First-principles data

GGA-PBE gives Nb2CN (P3m1) a volume of 13.7 Å³/atom. GGA-PBEsol predicts that RuNiSi2 (P21) has a volume of 11.9 Å³/atom.